First-principles data

When Nb2 Ni1 Ta3 (Cmmm) is calculated with DFT (PBEsol), the mean density of states in a window of roughly ±0.2 eV centred on EF is 0.915 states/eV per atom. When UNiBi2 (P4/nmm) is calculated with BEEF-vdW (remark: not the ground state), the mean density of states in a window of roughly ±0.2 eV centred on EF is 1.235 states/eV per atom, the degree of spin polarisation around EF is 52.37 % and the maximum local spin moment is 2.389 Bohr magnetons.